Simulation summary

We ran PW91 on YPd2Sb2 [P4/nmm] and found that its density of states within about 0.2 eV of the Fermi level is 0.492 states/eV per atom.
When Ba1 O9 Sr2 Ti3 [P-3m1] is calculated with DFT-PBE, the shear modulus (Hill average) is 107.1 GPa, the Young's modulus (Hill average) is 265.0 GPa, the elastic constant C11 is 315.0 GPa, the elastic constant C12 is 96.90 GPa and the elastic constant C13 is 92.28 GPa.
We ran WC on a 2D form of S2 V1 (using the TaS2 cell parameters) and found that its theoretical band gap is 0.00 eV.
When Nb1 S1 Se1 [P3m1] (+0.8% biaxial strain parallel to (0001)) is calculated with PBE+D3(BJ) (remark: doubtful), the density of states within about 0.4 eV of the Fermi level is 0.701 states/eV per atom.